DFT results

Compound & Symmetry & Method & Remark & Result & measured \\
\hline
CsKTa2Si4O14 & No. 38 & r2SCAN & - & net magnetic moment 0.00 μB per atom & - \\
Li2V5O12 & P1 & r²SCAN+U & the magnetic order is undecided & largest atomic moment 0.83 μB; magnetisation 0.14 T; lead of parallel spins over the best other order 0.0 meV per magnetic atom & - \\
Tl2Ni3S4 & No. 70 & PBE & - & formation energy -0.40 eV per atom & - \\
Hf9Zr4Fe23 & No. 12 & r2SCAN & - & formation energy -0.20 eV per atom & - \\
ScMn4Al8 & No. 139 & r2SCAN & - & largest atomic moment 2.60 μB; magnetisation 0.00 T; size of the spin polarisation at Fermi level 0.0 %; lead of parallel spins over the best other order -22 meV per magnetic atom & - \\
LaNiO3 & No. 167 & r2SCAN & - & density 7.24 g/cm³; cohesive energy 5.91 eV/atom; states at Fermi level 0.12 per eV per atom & density = 7.212 g/cm³ (perovskite, from unit-cell volume) \\
RbMn4AsS3 & Amm2 & HSE06 & - & calculated least direct gap 2.21 eV & - \\
CaMg3SiN4 & No. 88 & r2SCAN & - & shear modulus 76 GPa; Young's modulus 192 GPa & - \\
LiIr2P2 & P3121 & r2SCAN & - & density 8.89 g/cm³; energy above competing phases 89 meV/atom; cohesive energy 5.15 eV/atom; states at Fermi level 0.36 per eV per atom & - \\
CsBaCuC4 & No. 160 & r2SCAN & - & density 3.43 g/cm³; energy above competing phases 366 meV/atom; cohesive energy 5.03 eV/atom & - \\
SbSeI & No. 109 & r2SCAN & - & density 5.11 g/cm³; energy above competing phases 37 meV/atom; cohesive energy 2.43 eV/atom & SbSeI (Pnma): density = 5.88 g/cm³ (298 K, X-ray) \\
SrSeO3 & No. 62 & PBE & - & calculated least direct gap 3.98 eV & - \\